DFT results

Within HSE06 on r2SCAN geometries, InGaZnO<sub>4</sub> in the R3m structure with 11.1% Y occupancy of the Ga positions (dopant density 1.4×10²¹ cm⁻³) (crystalline, Ga and Zn in distinct layers, ordered neutral dopants, lattice constants fixed at pristine r2SCAN values, SOC neglected) (remark: this method missed its lab check) is found to have a theoretical Δ(E<sub>C</sub> − E<sub>V</sub>) on doping for the host-like band edges of 0.104 eV.
surface Mo–N(CH<sub>3</sub>)<sub>2</sub> bond scission, Mo(N(CH<sub>3</sub>)<sub>2</sub>)4* → Mo(N(CH<sub>3</sub>)<sub>2</sub>)3* + N(CH<sub>3</sub>)<sub>2</sub>*, on Mo(321) with 5.4 preadsorbed Al per nm² (slab area 1.67 × 10⁻¹⁴ cm² per cell) was studied in optB88-vdW//rev-vdW-DF2 (remark: the same calculation in rev-vdW-DF2 missed its lab check on clean surfaces' barriers), where its reaction barrier measured from the adsorbed reactant equals 0.08 eV and its transition-state energy referenced to the vapour-phase reactant equals -2.67 eV.
Within r²SCAN, an O atom (bonded to 2 In and 1 Ga; 3.76 Å from the defect) at an O vacancy with one H 4.2 Å away (charge -1; as H on metal; the missing O was bonded to 2 In and 1 Zn; the metals nearest to the vacant site are In at 1.6 Å, In at 1.8 Å, Zn at 2.2 Å, Zn at 2.6 Å and In at 3.4 Å) in amorphous InGaZnO<sub>4</sub> with a low mass density of 5.24 g cm⁻³ (remark: such values missed their lab check; a learned potential made the glass; metals trap two of the electrons, and in HSE06 such forms are almost never as stable as charge +1) is found to have a ¹⁷O NMR quadrupolar coupling parameter C_Q of 6.53 MHz and a η (EFG) of 0.36.
The band of the Si-O stretch of OH bonded to Si and Zn (one mode per cell) at the reacting site after the step Zn-O-H* + Hf(NMe2)4 → Zn-O-Hf(NMe2)3* + HNMe2 (earlier: ZnMe2 binds at O-H and loses Me as CH4, then H2O replaces the grafted group's Me with OH, releasing CH4) on α-cristobalite SiO<sub>2</sub>(101) surface with 4.9 single silanol groups per nm² (computational cell 1.6 nm² in area) was studied in rev-vdW-DF2 (remark: not checked against measurements; the product may have lower forms), where its infrared intensity per cell for polarization perpendicular to the surface equals 65 km/mol.
The reaction Si-Si + NH3 → Si-NH2 + H-Si of one molecule with one Si-Si bond in glassy SiO_x at x = 1.75 (Si<sub>40</sub>O<sub>70</sub> structural model) (low-product site with a 2.3 Å Si–Si bond, target Si bound to 3 O and 1 Si, leaving Si bound to 3 O and 1 Si inclined at 110°, 110° and 111° to the bond) was studied in transition-state theory on r2SCAN+rVV10 (remark: not checked against measurements; the glass is a bond-switching model; other bonds change too; no tunnelling or back reaction), where its log10 of the frequency factor in s⁻¹ at 25 °C, zero-point term included equals 15.3, its log10 of the reaction rate constant k in s⁻¹ at 400 °C, starting from the molecular precursor state beside the bond equals -3.1, its log₁₀ k<sub>eff</sub> (effective rate per bond in s⁻¹, equilibrium with 1 bar gas, 400 °C) equals -11.3, its log10 of the frequency factor in s⁻¹ at 400 °C, zero-point term included equals 13.9, its log10 of the reaction rate constant k in s⁻¹ at 900 °C, starting from the molecular precursor state beside the bond equals 3.8 and its log₁₀ k<sub>eff</sub> (effective rate per bond in s⁻¹, equilibrium with 1 bar gas, 900 °C) equals -4.3.
Within r2SCAN+rVV10, a surface Cu atom (bonded to O, and to N of the adsorbate; 0.6 Å below the adsorbate-free surface's top heavy atom) beside intact adsorbed aniline on bare Cu<sub>2</sub>O(111) surface (adsorption density 0.81 nm⁻²) (remark: another termination may be more stable; the surface is metastable, as it has a lower form; includes a rearrangement of the slab) is found to have a bonded Cu–O distance of 1.85 angstrom and a Cu(surface)-N(adsorbate) bond distance of 1.94 angstrom.
Within ωB97X-D3(BJ), the vapor-phase ligand metathesis of PtF<sub>6</sub> with SiCl<sub>4</sub> giving PtClF<sub>5</sub> and SiCl<sub>3</sub>F is found to have an internuclear separation of the reacting Pt–F bond in the first reactant of 1.82 angstrom, a Pt-F Mayer BO (reacting bond, reactant 1) of 0.93, an atomic charge of Pt in the first reactant from Hirshfeld population analysis of 1.05 e, an internuclear distance of the reacting Si–Cl bond in the second reactant of 2.02 angstrom, a second-reactant Mayer bond order for the Si–Cl bond that undergoes reaction of 1.25 and a Hirshfeld atomic charge q(Si) in the second reactant of 0.34 e.
An O atom (bonded to 2 In and 1 Ga; 2.89 Å from the defect) at an O vacancy with one H 2.4 Å away (charge -1; as H on metal; the missing O was bonded to 1 In, 1 Ga and 2 Zn; the metals nearest to the vacant site are Zn at 1.5 Å, Zn at 1.6 Å, In at 2.0 Å, Ga at 3.0 Å and Ga at 3.6 Å) in a-InGaZnO (In:Ga:Zn = 1:1:2) was studied in LAK on r2SCAN geometries (remark: such values missed their lab check; a learned potential made the glass; it may ionize in a larger cell; metals trap two of the electrons, and in HSE06 such forms are almost never as stable as charge +1; includes a lasting rearrangement of the glass; the sign means little, as η is near 1), where its ¹⁷O NMR quadrupolar coupling parameter C_Q equals -4.00 MHz.
Within r2SCAN on r2SCAN+rVV10 geometries, a C atom (bonded to 3 H and Zn, and to Hf of the surface) of intact adsorbed ZnMe2 on hydroxylated monoclinic HfO2(-111), with 2.3 terminal OH and 2.3 bridging OH per nm² (coverage 0.76 per nm²) is found to have a ground-state partial charge on C from Bader analysis of -0.57 e, a net Bader charge of the core-ionized carbon atom, core-hole charge included of -1.27 e and a number of electrons gained by the adsorbate on core-hole formation from Bader analysis, which overestimates the charge transfer of 0.21.
Within B3LYP-D4/C-PCM, the second transition state in the aqueous cleavage of the Sn-N bond of Sn(OH)3-NHSn(OH)3 (a cluster model of the oxidised surface of a nitride of Sn) by HF2⁻ (3 further explicit waters, etchant at 1 mol/L, a path on which the metal first binds the new group; at this point: Sn-F forms and H transfer) is found to have an absolute value of the imaginary frequency of 47 cm^-1 and a Sn···F distance for the bond being formed of 3.465 angstrom.
Within r2SCAN with a full core hole, an O atom (neighbours Ga at 1.82 Å (which has 4 O), Ga at 1.89 Å (4 O), Ga at 1.93 Å (4 O)) in amorphous Ga2O3 (defect-free, quenched sample 5, 1 eV broadening, energy scale calibrated to ZnO's measured peak) (remark: such values missed their lab check; a learned potential made the glass) is found to have an O K-edge XANES onset energy at σ = 0.25 Mb of 533.12 eV, an O K-edge XAS centroid (528–548 eV) of 538.86 eV, a X-ray absorption peak energy E<sub>p</sub> (O K edge, 1st of 2 peaks) of 534.5 eV and an O K-edge NEXAFS peak energy (2nd peak out of 2) of 538.1 eV.
The (Sr<sub>Zr</sub> + Ge<sub>Zr</sub>) complex in monoclinic zirconia (q = -1, S = 1/2, approximately C1 symmetry) was studied in DD-PBE0 on HSE06 geometries (remark: this charge is never the stable one), where its net unpaired spin on all germanium atoms combined equals -0.01 electrons, its net unpaired spin on all oxygen atoms combined equals 1.02 electrons, its net unpaired spin on all strontium atoms combined equals 0.01 electrons and its net unpaired spin on all zirconium atoms combined equals -0.03 electrons.
Within PBEsol ΔSCF on r2SCAN geometries, Be on Ga's site next to N on As's site in zinc-blende GaAs (space group F-43m) (charge -1, atom: N with 1 Be at 1.77 Å and 3 Ga at 2.06 to 2.07 Å, part of the defect) (remark: such values missed their lab check; one k-point can split like atoms by about 0.3 eV) is found to have a ΔE<sub>B</sub>(N 1s) relative to N_As (q = 0) of -0.35 eV.
Within r²SCAN, In migration by the vacancy mechanism in RuTi (space group Pm-3m) (on Ti's site, paired with a vacancy of Ti) (remark: not checked against measurements; an upper bound; activation energies built on it missed their lab check) is found to have a 3D migration barrier of 2.59 eV and a peak energy of the highest impurity–vacancy exchange step, measured from the most strongly bound impurity–vacancy pair of 2.41 eV.
The point defect Cd<sub>In</sub> in cubic indium oxide (charge 0, spin 1/2, on the In site with 6 O at a mean 2.19 Å, about C2 symmetry, nucleus: Cd with 6 O at 2.14 to 2.35 Å, part of the defect, 2.14 Å from the atom with the most spin) was studied in PBEsol on HSE06 geometries, where its spin-up minus spin-down electron count in the atom's Voronoi cell equals 0.099 electrons.
Within rev-vdW-DF2, the reaction CH2CHCH2* → CH2CHCH* + H* on Al/Rh-terminated RhAl(110) precovered with 4.0 Al(CH3) per nm² (1.01 nm² cell) (remark: not checked against measurements) is found to have a reaction energy relative to isolated adsorbed species, without coadsorbate interactions of 0.56 eV.
Within r2SCAN+rVV10, the etch step F(g) → F (on the site's own Si), with the surface's Si-Si parted (the first reaction of F• near the Si-Ge dimer bond of (*GeF)(*Si)2SiF) on (100)-(2×1) Si<sub>0.5</sub>Ge<sub>0.5</sub> with one F on each dimer atom (r(Si–F) 1.59 Å, r(Si–Si) 2.35 and 2.36 Å, r(Si–Ge) 2.47 Å in the initial state, 1.22 nm² cell) (remark: its electronic state is in doubt; one random arrangement of the alloy) is found to have a d_Si-F (new bond, product) of 1.59 angstrom.
Within ωB97X-D3(BJ), an intermediate of the gas-phase silylation Rh(acac)(cod) + SiH2Cl2 → Rh(SiHCl2)(cod) + Hacac (singlet, whose only reacting bonds are the old Rh-O and the new Rh-Si; Hacac: acetylacetone (enol), acac: acetylacetonate, cod: 1,5-cyclooctadiene) is found to have a Rh-O bond length (bond that breaks during the reaction) of 2.04 angstrom, a Rh-O Mayer bond order (bond broken by the reaction) of 0.82, a H-Si bond length (bond that breaks during the reaction) of 2.49 angstrom, a H-Si Mayer bond order (bond broken by the reaction) of 0.08, a d(Rh–Si) for the bond formed by the reaction of 2.26 angstrom and a MBO of the Rh–Si bond that forms in the reaction of 0.93.
Within HSE06 on r2SCAN geometries, an O atom (neighbours Zn at 1.90 Å (which has 4 O), Zn at 1.93 Å (4 O), Zn at 2.06 Å (4 O), Ga at 2.06 Å (5 O); 3.17 Å from the defect) at interstitial H (charge -1; as H on metal; nearest metals Zn at 1.7 Å, Zn at 1.9 Å, Zn at 2.0 Å, Zn at 3.1 Å and Zn at 3.4 Å) in a-InGaZnO (In:Ga:Zn = 1:3:6) (remark: such values missed their lab check; a learned potential made the glass; usually not the lowest form at this charge; includes a lasting rearrangement of the glass) is found to have a ¹⁷O NMR quadrupolar coupling parameter C_Q of 3.23 MHz and a η (EFG) of 0.67.
Mo at the Σ3 (111)[1-10] symmetric tilt grain boundary in bcc W (substituting for W, 5.75 solute atoms per nm²) was studied in LAK + Landauer transport (remark: the same calculation in r2SCAN missed its lab check on pure metals' clean boundaries; may not be converged), where its solute-induced increase in specific grain boundary resistance equals 0 fΩ m², its RA product equals 1.67 fΩ m², its mean electron reflectivity equals 55.3 % and its Landauer conductance per unit area equals 0.3304 ×10¹⁵ S/m².
Within HSE06 on r2SCAN geometries, an In atom (bonded to 5 O; 3.74 Å from the defect) at interstitial H (charge -1; as a hydroxyl; nearest metals Zn at 2.6 Å, In at 2.9 Å, In at 2.9 Å, Ga at 3.0 Å and In at 3.1 Å) in a-InGaZnO (In:Ga:Zn = 3:1:1) (remark: such values missed their lab check, which had only other elements; a learned potential made the glass; it may ionize in a larger cell; metals trap two of the electrons, and in HSE06 such forms are almost never as stable as charge +1; the sign means little, as η is near 1) is found to have a ¹¹⁵In nuclear quadrupole coupling constant (C_Q) of -231 MHz.
the wet-etch reaction in which OH⁻(aq) breaks the Si-Si bond of silicon native oxide modeled as a SiH(OSiH<sub>3</sub>)<sub>2</sub>-SiH<sub>3</sub> cluster (3 extra explicit H2O, [etchant] = 1 M, associative pathway) was studied in ωB97M-V/SMD//B3LYP-D4 (remark: this method missed its lab check), where its G(TS1) − G(separated reactants) for Si–O bond formation with H transfer at 25 °C equals 35.7 kJ/mol.
Within LAK on r2SCAN geometries, a Ga atom (with a share of the trapped electrons; neighbours O at 1.86, 1.89 and 1.90 Å; nearest metal Ga at 2.35 Å; 1.77 Å from the defect) at an O vacancy holding one H (charge -1; as H on metal; the missing O was bonded to 3 Ga; nearest metals Ga at 1.8 Å, Ga at 1.8 Å, Ga at 1.9 Å, Zn at 3.6 Å and Ga at 3.6 Å) in amorphous Ga-Zn oxide (Ga:Zn = 5:1) (remark: such values missed their lab check; a learned potential made the glass; metals trap two of the electrons; the sign means little, as η is near 1) is found to have a nuclear quadrupole coupling constant C_Q of ⁷¹Ga of -26.1 MHz and a η (EFG) of 0.89.
the sublimation Mn2(C9H20N3)2(hmds)2(s) → Mn2(C9H20N3)2(hmds)2(g) (C9H20N3 has SMILES CCN(CC)C(=[N-])N(CC)CC) (P-1 phase, molecular solid, 2 formula units in each primitive cell) was studied in PBE0-D4//rev-vdW-DF2 (remark: the same calculation in rev-vdW-DF2 missed its lab check on differences between like compounds; the crystal's bond lengths may be wrong, to judge by measurements), where its electronic sublimation energy (no vibrational corrections) equals 159.5 kJ/mol, its heat of sublimation at 298 K (approximated as static energy − 2RT) equals 154.5 kJ/mol and its van der Waals (D4) contribution to the static-lattice sublimation energy equals 191.4 kJ/mol.